Q: What does DFT-r2SCAN give for an O atom (bonded to 2 In and 1 Ga; to 1 In, 2 Ga and 1 Zn without the defect; 1.65 Å from the defect) at an O vacancy (charge +2; the missing O was bonded to 3 In; nearest metals In at 1.9 Å, In at 2.3 Å, In at 2.3 Å, Ga at 3.0 Å and Ga at 3.5 Å) in non-crystalline InGaZnO₄ formed by cooling at 3 kelvin per picosecond (remark: such values missed their lab check; a learned potential made the glass)?
A: The ¹⁷O quadrupolar coupling constant C_Q is 6.01 MHz and the EFG asymmetry parameter η is 0.37.